{"formula": "HexSH adsorbed on amorphous SiO2 with 4.1 F per nm²", "case": "coverage 0.69 per nm², intact", "xc": "RPBE-D3//r2SCAN+rVV10", "remark": "not checked against measurements; one small patch, and a learned potential made the glass; the surface is metastable, as it has a lower form", "adsorption energy E_ads (negative = exothermic) [eV]": -0.60}
{"formula": "4H-silicon carbide", "case": "substitutional vanadium impurity at the Si site, polytype 4H, cubic (k) Si site, charge state +1, N_def = 1E20 cm^-3, direction-averaged, carrier scattering of phonons omitted", "xc": "HSE06 (partly with r2SCAN force constants) + T-matrix and Boltzmann transport", "remark": "the same calculation in r2SCAN missed its lab check on dopants that give free carriers; the defect's scattering is probably a little low; from a small supercell, whose images affect the defect strongly", "κ_lat at 300 K with the defect modeled as a pure force-constant perturbation [W m⁻¹ K⁻¹]": 345}
{"formula": "gas-phase reaction Ga(iBu)3 → GaH(iBu)2 + Me2C=CH2", "xc": "transition-state theory on ωB97M-V//PBE0-D3(BJ)", "remark": "not checked against measurements", "log10(k∞/s⁻¹) at 200 °C": -1.5, "log10(k∞/s⁻¹) at 300 °C": 1.2, "log10(k∞/s⁻¹) at 400 °C": 3.0}
{"formula": "single gas-phase pair of neutral O and Re atoms", "case": "zero of energy at infinitely separated atoms, lowest electronic state obtained", "xc": "scalar-relativistic ωB97M-V", "remark": "not checked against measurements; lacks spin-orbit coupling, which matters here", "pair interaction energy at an interatomic distance of 1.4 Å [eV]": -2.135, "pair interaction energy at an interatomic distance of 1.5 Å [eV]": -4.099}
{"formula": "Ge-substituted Pca2₁ Hf₀.₅Zr₀.₅O₂, 6.25% of cation sites", "case": "σ = 0, single SQS configuration, Hf₁₅Zr₁₅Ge₂O₆₄", "xc": "HSE06 hybrid DFT", "orientationally averaged static dielectric constant, clamped cell": 25.0, "static relative permittivity εr along the long axis a at constant strain": 19.4, "κ along b (static, fixed strain)": 28.1, "polar-axis (c) static dielectric constant, strain-clamped": 27.5}
{"formula": "porous OSG low-k dielectric (SiCOH) with Si:CH3 = 3:2 (represented by Si₂₇C₁₈O₄₅H₅₄)", "case": "one Ar atom, at one supercell's bottleneck, with a closest Ar–H contact of 2.83 Å and its centre 2.52 Å from the nearest atom of the empty host", "xc": "transition-state theory on r2SCAN+rVV10", "remark": "not checked against measurements; the glass is a bond-switching model; may be far too high, as there is hardly a barrier; uncertain by an order of magnitude or more; a real film may be far more permeable", "decadic logarithm of the gas permeability coefficient in mol·m⁻¹·s⁻¹·Pa⁻¹ for that cell at infinite dilution and 25 °C": -11.8, "decadic logarithm of the gas permeability coefficient in mol·m⁻¹·s⁻¹·Pa⁻¹ for that cell at infinite dilution and 200 °C": -12.3, "decadic logarithm of the gas permeability coefficient in mol·m⁻¹·s⁻¹·Pa⁻¹ for that cell at infinite dilution and 400 °C": -12.5}
{"formula": "the aqueous cleavage of the Si-Si bond of Si(SiH3)(OH)2-SiH3 (a cluster model of silicon) by HF with HCl", "case": "3 further explicit waters, etchant at 1 mol/L, its parts already together, associative path", "xc": "PBE0-D3(BJ)/SMD//B3LYP-D4", "remark": "this method missed its lab check; the change with temperature is unreliable", "per-bond log10 TST rate (rate in s⁻¹) for 1 M preassociated etchant at T = 80 °C": -2.3}
{"formula": "Ru (ruthenium)", "sg": "No. 194", "case": "randomly distributed N interstitials, mean over directions with stationary atoms, 6.2 defects for every 100 sites of the host lattice", "xc": "LDA + Kubo-Greenwood on PBEsol geometries", "remark": "not checked against measurements", "ρ_res [μΩ-cm]": 32.0, "residual resistivity per unit defect concentration [μΩ cm per % of sites]": 5.1}
{"formula": "initially unpassivated TiN(100) with hydrogen adsorbed to an areal density of 8.4 atoms/nm²", "case": "removal of one surface atom as NH3(g), simulation cell with a 0.71 nm² cross-section parallel to the surface", "xc": "RPBE//r2SCAN+rVV10", "remark": "not checked against measurements; a rebuilt layer, which a real surface needn't reach; an upper bound", "lowest removal energy found among the sites, with any ligands supplied by the surface [eV]": 0.87}
{"formula": "CH₂F₂/Rh(111) adsorption system", "xc": "detailed balance with unit sticking on r2SCAN+rVV10//rev-vdW-DF2", "remark": "the same calculation in rev-vdW-DF2 missed its lab check on binding energies; the slab's lower magnetic state isn't used", "log10 of the thermal desorption rate constant k_des in s⁻¹ at 200 °C": 11.6, "log10 of the thermal desorption rate constant k_des in s⁻¹ at 300 °C": 12.1, "log10 of the thermal desorption rate constant k_des in s⁻¹ at 400 °C": 12.3}
{"formula": "alpha-Al2O3", "sg": "R-3c", "case": "interstitial Na, charge +1, no free-carrier scattering, 1e20 defects/cm³", "xc": "r2SCAN + T-matrix and Boltzmann transport", "remark": "this method missed its lab check on dopants that give free carriers; the defect's scattering is probably a little low", "mean phonon relaxation rate due to defect scattering at 2 THz [ns⁻¹]": 0.27, "mean phonon relaxation rate due to defect scattering at 3 THz [ns⁻¹]": 1.4, "mean phonon relaxation rate due to defect scattering at 4 THz [ns⁻¹]": 4.7, "mean phonon relaxation rate due to defect scattering at 6 THz [ns⁻¹]": 47, "mean phonon relaxation rate due to defect scattering at 8 THz [ns⁻¹]": 140, "mean phonon relaxation rate due to defect scattering at 12 THz [ns⁻¹]": 160}
{"formula": "amorphous InGaZnO_x (In/Ga/Zn molar ratio 5/1/6)", "case": "O atom (neighbours In at 2.12 Å (which has 4 O), In at 2.19 Å (5 O), In at 2.26 Å (4 O), In at 2.46 Å (5 O); 2.33 Å from the defect) at an O vacancy (charge 0; the missing O was bonded to 4 In; nearest metals In at 1.5 Å, In at 2.1 Å, In at 2.2 Å, In at 2.6 Å and Zn at 3.7 Å), broadening = 1 eV, energy calibrated to expt. ZnO peak", "xc": "r2SCAN with a full core hole", "remark": "such values missed their lab check; a learned potential made the glass", "leading-edge position of the O K-edge XAS at σ_abs = 0.25 Mb [eV]": 530.87, "center of gravity of the O K-edge absorption from 528 to 548 eV [eV]": 537.87, "photon energy of the 1st of 3 absorption maxima at the oxygen K edge [eV]": 532.6, "O K-edge XAS peak position (peak 2 of 3) [eV]": 535.6, "energy of the 3rd of 3 peaks in the O K-edge XAS spectrum [eV]": 538.1}
{"formula": "single gas-phase pair of neutral Ti and Nb atoms", "case": "lowest electronic state found, classical scattering, repulsive part of the potential, Nb projectile on a stationary Ti target, lab-frame energy", "xc": "scalar-relativistic r2SCAN", "remark": "not checked against measurements", "elastic stopping cross section at 294 eV [eV Å²]": 493, "elastic stopping cross section at 882 eV [eV Å²]": 947, "elastic stopping cross section at 2941 eV [eV Å²]": 1740, "elastic stopping cross section at 8823 eV [eV Å²]": 2600}
{"formula": "Ce-doped tetragonal HfO₂ (P42/nmc) with 6.25% of the cation sites substituted", "case": "σ = 0, single SQS configuration, Hf₃₀Ce₂O₆₄", "xc": "r2SCAN+rVV10", "remark": "not checked against measurements", "arithmetic mean of the Voigt and Reuss bulk moduli [GPa]": 204, "shear modulus (Voigt–Reuss–Hill average) [GPa]": 71}
{"formula": "formation of Si(CH₃)₃ and SiH₃Cl from SiCl(CH₃)₃ and SiH₃ via gas-phase abstraction", "xc": "transition-state theory with Eckart tunneling on CCSD(T)//ωB97X-D3(BJ)", "remark": "this method's rates of abstraction were about tenfold off measurements", "base-10 logarithm of the limiting high-pressure rate constant k∞ in cm³ molecule⁻¹ s⁻¹ at 100 °C": -28.2, "base-10 logarithm of the limiting high-pressure rate constant k∞ in cm³ molecule⁻¹ s⁻¹ at 200 °C": -25.1, "base-10 logarithm of the limiting high-pressure rate constant k∞ in cm³ molecule⁻¹ s⁻¹ at 300 °C": -23.0, "base-10 logarithm of the limiting high-pressure rate constant k∞ in cm³ molecule⁻¹ s⁻¹ at 400 °C": -21.5}
{"formula": "vacancy-compensated Er-doped Pca2₁ Hf₀.₅Zr₀.₅O₂, Er on 6.25% of cation sites and vacancies on 1.56% of O sites", "case": "σ = 0, single SQS configuration, Hf₁₅Zr₁₅Er₂O₆₃", "xc": "GGA-PBEsol", "remark": "not checked against measurements", "arithmetic mean of the Voigt and Reuss bulk moduli [GPa]": 209, "shear modulus (Voigt–Reuss–Hill average) [GPa]": 100}